Computed values

According to ωB97M-V//ωB97X-D3(BJ), the gas-phase DEA reaction Ta(CF$_{3}$)F$_{4}$ + e⁻ → Ta(CF$_{3}$)F$_{3}$⁻ + F (remark: not checked against measurements) has a thermochemical onset at 0 K of 3.97 eV.
At the CCSD(T)//ωB97X-D3(BJ) level, the gas-phase dissociative electron attachment e⁻ + SiMe2F2 → SiMeF2⁻ + CH3 (remark: not checked against measurements) shows a thermochemical onset at 0 K of 2.57 eV.